{"compound": "PtTa2S5", "space_group": "Cmcm", "method": "r2SCAN+rVV10", "number of electrons in occupied 5d states per Pt atom": 8.6, "occupied Pt 5d band center relative to the Fermi level [eV]": -4.26, "number of electrons in occupied 5d states per Ta atom": 3.7, "number of electrons in occupied 3p states per S atom": 4.4, "occupied S 3p band center relative to the Fermi level [eV]": -3.93}